[vdW-DF2] tetragonal SrMg₂PtIn (I4mm), point defect In(Pt)[0], 25-atom cell, from the pure elements (remark: doubtful: it includes the strain energy of another functional's geometry): defect formation enthalpy ΔH_f = 2.38 eV
[r2SCAN] monoclinic In₅GaP₄Sb₂ (Cm), point defect Al(In) (site 2 of 5), 1 in 15: substitution energy E_sub = -0.51 eV
[OFR2] rhombohedral perovskite LaNiO₃, point defect Hf(Ni), 12.5% Hf: D(E) averaged from about 0.4 eV below to about 0.4 eV above E_F = 0.264 states/eV per atom
[r2SCAN] monoclinic CaZn₃Ge₂ (C2/m), (0 0 1) face, 13.5 Å film: average nearest-neighbor distance = 2.625 Å, slab thickness between the outermost nuclei = 12.18 Å, closest atom–atom distance = 2.497 Å
[HSE06] KBe4As3 (P4/mmm), neutral As vacancy (8-fold site), 32-atom cell: calculated energy gap between occupied and unoccupied states = 0.000 eV, maximum site-projected spin moment = 0.039 μ_B
[r2SCAN] cubic Nb₃Rh (Pm3̄n), point defect Sb(Rh), 1 in 8: substitution energy E_sub = 0.42 eV
[r2SCAN+SOC] Sc2PdCu (P4/mmm), neutral Sc vacancy, 32-atom cell: D(E) averaged from about 0.4 eV below to about 0.4 eV above E_F = 0.669 states/eV per atom
[v2-sregTM] orthorhombic Zr₃MoSi₂ (Pmc2₁), point defect V(Zr)[0] (site 3 of 3), 24-atom cell: D(E) averaged from about 0.4 eV below to about 0.4 eV above E_F = 0.797 states/eV per atom
[r2SCAN] monoclinic Co₂Ag₂CuRu (C2/m): D(E) averaged from about 0.4 eV below to about 0.4 eV above E_F = 0.598 states/eV per atom, spin polarization near the Fermi level = -45.71 %, maximum site-projected spin moment = 2.085 μ_B
[PBEsol] CoTiO3 (R-3), (0001) surface, 4.6 Å film: electron work function = 5.42 eV
[optPBE-vdW] monoclinic SrTlO₂Br (P2₁/m), (0 1 0) face, 8.7 Å film (remark: doubtful: it includes the strain energy of another functional's geometry): surface energy = 0.46 J/m²
[r2SCAN] orthorhombic Ti₄Fe₂As₃ (Amm2): formation enthalpy = -0.74 eV/atom
[optPBE-vdW] InGaAlP3 (Pm), Sb substituting for Ga (site 1 of 2), 1 in 4 (remark: doubtful): substitution energy E_sub = 2.39 eV
[PBEsol] TiNb3Al12 (Im-3m): D(E) averaged from about 0.4 eV below to about 0.4 eV above E_F = 0.568 states/eV per atom, TiAl₃–NbAl₃ mixing energy (Pm3̄m endmembers as reference) = -0.082 meV atom⁻¹
[r2SCAN] PtNiCu6 (C2/m), (010) surface, 3.6 Å film: electron work function = 4.86 eV
[PBEsol] trigonal TlGeSbBr₆ (P312), point defect Cuᵢ[0], 27-atom cell, from the pure elements: defect formation enthalpy ΔH_f = 2.11 eV
[rVV10] orthorhombic TaMo₂ReSe₈ (Pmm2): D(E) averaged from about 0.4 eV below to about 0.4 eV above E_F = 0.470 states/eV per atom, spin polarization near the Fermi level = 2.34 %, maximum site-projected spin moment = 0.139 μ_B
[WC] cubic Li₂CdGe (Fm3̄m), point defect V(Ge)[0], 32-atom cell (remark: doubtful): D(E) averaged from about 0.4 eV below to about 0.4 eV above E_F = 0.296 states/eV per atom
[HSE12s] ZrAu2, (100) film, about 7 Å thick, with Ag for the outermost Au: calculated electronic band gap = 0.00 eV
[vdW-DF] orthorhombic CuGa₂AsSe₂ (Cmc2₁), (0 1 0) face, 10.3 Å film (remark: doubtful: it includes the strain energy of another functional's geometry): surface energy = 0.32 J/m²
[mBEEF] cubic Mn₂FeGa (Fm3̄m): D(E) averaged from about 0.4 eV below to about 0.4 eV above E_F = 0.660 states/eV per atom, spin polarization near the Fermi level = 24.82 %, maximum site-projected spin moment = 3.193 μ_B
[SOGGA] tetragonal RuIr₂NiAl₄ (P4mm), (1 1 0) face, 6.3 Å film: electron work function = 4.96 eV
[r2SCAN] monoclinic Pt₇Ag₅ (C2/m), (0 0 1) face, 20.6 Å film: average nearest-neighbor distance = 2.776 Å, slab thickness between the outermost nuclei = 18.94 Å, closest atom–atom distance = 2.713 Å
[HSE06] cubic BaBi₃ (Pm3̄m), (1 1 1) face, 8.8 Å film (remark: doubtful: it includes the strain energy of another functional's geometry): surface energy = 0.30 J/m²
[vdW-DF2] Rh2Pt4In7Sn (Pm) (remark: doubtful: it includes the strain energy of another functional's geometry): RhPt₂Sn₄–RhPt₂In₄ mixing energy (R3̄m endmembers as reference) = 5.863 meV atom⁻¹
[HSE03] Cs2ThI6 (Fm-3m), (111) surface, 6.9 Å film: electron affinity (EA) = 2.46 eV
[r2SCAN] orthorhombic VO₂ (Cmcm): D(E) averaged from about 0.4 eV below to about 0.4 eV above E_F = 0.409 states/eV per atom, spin polarization near the Fermi level = 99.94 %, maximum site-projected spin moment = 1.754 μ_B
[r2SCAN+rVV10] brucite-type H₂CoO₂, nanosheet, 2 layers: cleaving energy = 0.72 J/m²
[r2SCAN] orthorhombic TaNbCo (Fmmm), (1 1 0) face, 4.3 Å film: surface energy = 2.77 J/m²
[HSE06] monoclinic TiNb₄ (C2/m), (1 0 0) face, 13.4 Å film: D(E) averaged from about 0.2 eV below to about 0.2 eV above E_F = 0.942 states/eV per atom
[r2SCAN] rhombohedral Pb₂CGe (R3m): D(E) averaged from about 0.2 eV below to about 0.2 eV above E_F = 0.222 states/eV per atom, average v_F = 5.758 10⁵ m/s
[r2SCAN+rVV10] Cu2Sb-type MnAlGe (P4/nmm), point defect Co(Al), 25% Co: D(E) averaged from about 0.4 eV below to about 0.4 eV above E_F = 0.413 states/eV per atom, spin polarization near the Fermi level = 4.61 %, net spin magnetic moment per cell = 10.87 μ_B, maximum site-projected spin moment = 2.530 μ_B